Calculated properties

Within r2SCAN+rVV10, one Au atom on free-standing pristine monolayer 1H-WSe₂, at 4% biaxial tension (where it lands) (remark: this method missed its lab check) is found to have a distance from the sheet's mid-plane of 3.65 Å. the Al-terminated θ-CuAl₂(001) slab with one Ge-for-Al substitution in its top atomic layer was studied in RPBE on rescaled rev-vdW-DF2 geometries (remark: the same calculation in rev-vdW-DF2 missed its lab check on pure metals; reference state: not fully relaxed; reference state: run without spin, though it may be magnetic), where its seg. energy (ref. like site at depth 4.7 Å, negative favors this site) equals -0.46 eV.